Calculated properties

With PBE, we obtain for Si-site Sb in FeB-type TiSi in Pnma (doped with 12.5% antimony) a density of states within about 0.4 eV of the Fermi energy of 0.456 states/eV per atom. Calculations on Na3Pb2 in Cmmm with PET-MAD-S 1.6 (machine-learned potential) yield a formation enthalpy of -0.19 eV per atom. Calculations on the (10-10) face of Ti2CN in R-3m (3.5 Å thick film) with PBEsol yield a ⟨d_NN⟩ of 1.980 Å, a film thickness t from the outermost nuclear positions of 2.131 Å and a minimum atomic pair distance r_min of 1.950 Å. Calculations on MgAg in R-3m with PET-MAD-S 1.6 (machine-learned potential) (remark: without LO-TO splitting) yield a highest phonon wavenumber at q = 0 (without LO–TO splitting) of 221 cm⁻¹.